| Formula | Case | Theory | Remark | Initial-state Ga 1s binding-energy shift (relative to its element's mean in the defect-free film) [eV] | Initial-state Ga 1s binding-energy shift (relative to the same atom without the defect) [eV] |
|---|---|---|---|---|---|
| amorphous-phase InGaZnO4 | Ga atom (bonded to 4 O; 2.94 Å from the defect) at interstitial H (charge +1; as a hydroxyl; nearest metals Ga at 2.3 Å, In at 2.6 Å, Ga at 2.6 Å, Zn at 2.7 Å and Ga at 2.9 Å) | r2SCAN | not checked against measurements; a learned potential made the glass; without the cell's charged background, about 0.2 eV higher per unit of positive charge; with the core hole its sign may differ | 0.04 | 0.10 |